Cd$_4$Te$_3$Se (P6$_3$mc) | PBEsol | ΔH$_{mix}$ relative to CdTe (P63mc) and CdSe (P63mc) 6.527 meV per atom